DFT results

Ir₂TaTi (space group P4/mmm, No. 123) was studied in DFT (r2SCAN), where its elastic shear modulus equals 111 GPa, its Young modulus equals 294 GPa, its Poisson ratio equals 0.32, its mass density equals 16.6 g/cm3, its hydrostatic bulk modulus equals 273 GPa and its A_U equals 0.36.
Within r2SCAN+rVV10, Cs₃SbSe₃ (space group P2₁3, No. 198) is found to have an elastic shear modulus of 5.7 GPa, a Young modulus of 14.9 GPa, a Poisson ratio of 0.31, a mass density of 4.29 g/cm3, a hydrostatic bulk modulus of 12.7 GPa and an A_U of 0.05.
HoHg3 (space group P63/mmc) was studied in DFT (r2SCAN), where its elastic shear modulus equals 18.6 GPa, its Young modulus equals 51.3 GPa, its Poisson ratio equals 0.38, its mass density equals 13.8 g/cm3, its hydrostatic bulk modulus equals 71.8 GPa and its A_U equals 0.56.
Al₄W (space group Cm, No. 8) was studied in DFT (r2SCAN), where its elastic shear modulus equals 84.4 GPa, its Young modulus equals 207 GPa, its Poisson ratio equals 0.23, its mass density equals 6.12 g/cm3, its hydrostatic bulk modulus equals 125 GPa and its A_U equals 0.31. Measurements on Al4W (Cm) find a density of 6.04 g/cm³ (X-ray).